Computed values

| crystal | case | theory | remark | log₁₀(D∥ / cm² s⁻¹) of the defect at 300 °C, parallel to [100] | log10 surface mass diffusivity δD [cm³/s], stoichiometric crystal, [100] direction, 100 °C | log10 surface mass diffusivity δD [cm³/s], stoichiometric crystal, [100] direction, 300 °C | log10 surface mass diffusivity δD [cm³/s], stoichiometric crystal, [100] direction, 400 °C |
|---|---|---|---|---|---|---|---|
| the Hf vacancy on Si-terminated C49 HfSi2(021) | ideal cut | RPBE + transition-state theory with r²SCAN vibrations | the same calculation in r2SCAN missed its lab check on pure metals' adatoms; its lowest form is Si vacancy plus Hf vacancy plus Si adatom; a lower path may exist; a lower form of the defect may exist; another, rearranged cut of this plane is lower; this ideal face wouldn't be stable in equilibrium | -24.6 | -57.8 | -40.5 | -35.7 |